DFT results

r2SCAN+rVV10 gives Y5BiSe5 (space group C2/m) a maximum ρλ over the transport axes of 33.5 ×10⁻¹⁶ Ω m².

r²SCAN gives SnPd12La3 (space group P4/mmm, No. 123) a maximum ρλ over the transport axes of 39.5 ×10⁻¹⁶ Ω m².

r2SCAN+rVV10 gives Sn4SbTe3 (space group I4/mmm, No. 139) a maximum ρλ over the transport axes of 41.5 ×10⁻¹⁶ Ω m².

r²SCAN predicts that RuZr6Si2 (space group P-62m, No. 189) has a maximum ρλ over the transport axes of 18.6 ×10⁻¹⁶ Ω m².